Simulation summary

Within PBE+D3, LuF3 in #164 (uniaxial strain ∥ [0001]: -3.6%, transverse dimensions constant) (remark: doubtful) is found to have a lowest optical phonon at the zone centre (negative if imaginary) of 52.82 cm⁻¹.

Within PW91, beta-CuCl (-1% (0001) biaxial strain) is found to have a lowest optical phonon at the zone centre (negative if imaginary) of 35.32 cm⁻¹.

ZnGeN2 in #187 was studied in PBE+D3(BJ), where its lowest optical phonon at the zone centre (negative if imaginary) equals -221.4 cm⁻¹.

Within PET-MAD-S 1.6 (machine-learned potential), Pt2GeSi in #26 is found to have a lowest optical phonon at the zone centre (negative if imaginary) of -31.22 cm⁻¹.

Within DFT-PBEsol, ZB InAs ((001) in-plane biaxial strain of -2.4%, no out-of-plane cell relaxation) is found to have a lowest optical phonon at the zone centre (negative if imaginary) of 225.1 cm⁻¹.

rock-salt AlN ((111) in-plane biaxial strain of +1.6%, no out-of-plane cell relaxation) was studied in PBE+D4, where its lowest optical phonon at the zone centre (negative if imaginary) equals 438.4 cm⁻¹.

SrCaCo2O5 in Pmmm was studied in MACE-MPA-0 (machine-learned potential), where its lowest optical phonon at the zone centre (negative if imaginary) equals -62.41 cm⁻¹.

Within DFT-PBEsol, InWO3 in Pm-3m (+1.5% uniaxial strain along [001]) is found to have a lowest optical phonon at the zone centre (negative if imaginary) of 94.92 cm⁻¹.

CrMoB8 in C2/m was studied in PET-OMat-S (machine-learned potential), where its lowest optical phonon at the zone centre (negative if imaginary) equals 228.2 cm⁻¹.

TiSiC2 in #156 was studied in MACE-MPA-0 (machine-learned potential), where its lowest optical phonon at the zone centre (negative if imaginary) equals 95.57 cm⁻¹.

Within PET-MAD-S 1.6 (machine-learned potential), Mg4PTe2Br in #25 is found to have a lowest optical phonon at the zone centre (negative if imaginary) of 38.60 cm⁻¹.

RbOH in Cmcm was studied in revPBE, where its lowest optical phonon at the zone centre (negative if imaginary) equals 55.55 cm⁻¹.

marcasite-type RuP2 (-3% (100) biaxial strain) was studied in DFT-PBEsol, where its lowest optical phonon at the zone centre (negative if imaginary) equals 186.9 cm⁻¹.

MoPb2 in #180 was studied in DFT (r2SCAN), where its lowest optical phonon at the zone centre (negative if imaginary) equals 46.86 cm⁻¹.

MnTaNbO6 in #102 was studied in PET-OMat-S (machine-learned potential), where its lowest optical phonon at the zone centre (negative if imaginary) equals -44.50 cm⁻¹.

Within SevenNet-0 (machine-learned potential), HfZrW2Cr2 in Imm2 is found to have a lowest optical phonon at the zone centre (negative if imaginary) of 64.82 cm⁻¹.